A neutral N interstitial in NaTi2O4 (Fd-3m) (28-atom cell, from the pure elements) was studied in PBEsol, where its E_form equals 2.45 eV.
Within HISS, SrCO3 (Ama2) is found to have a calculated minimum direct band gap of 7.769 eV.